First-principles data

- NaFeO3 in R-3, rhombohedral: PBE largest atomic moment 2.05 μB, magnetisation 0.00 T, lead of parallel spins over the best other order -150 meV per magnetic atom
- Ra7Rh2O11 in I4/mmm, tetragonal: r2SCAN (remark: the magnetic order is undecided) largest atomic moment 0.57 μB, magnetisation 0.00 T, size of the spin polarisation at Fermi level 0.0 %, lead of parallel spins over the best other order 0.0 meV per magnetic atom
- CaMnN2 in R-3m: HSE06 largest atomic moment 2.94 μB, magnetisation 0.00 T, lead of parallel spins over the best other order -4 meV per magnetic atom
- SrMn2SiP in P4/mmm, tetragonal: PBE largest atomic moment 1.65 μB, magnetisation 0.00 T, size of the spin polarisation at Fermi level 0.0 %, lead of parallel spins over the best other order -10 meV per magnetic atom